DFT results

At the rev-vdW-DF2 level, a subsurface C interstitial in NiSi(010) (Ni/Si termination) (b<a<c axes, C at 1.7 atoms per nm², lowest-energy site in the 0–2.15 Å depth range) (remark: a host atom moved far off its site) shows a h_C above the clean-surface top atomic plane of -0.24 Å, a distance from the carbon atom to its nearest silicon neighbor of 1.85 Å, a distance from the carbon atom to its nearest nickel neighbor of 1.95 Å and an AIM atomic charge q_C of -1.30 e.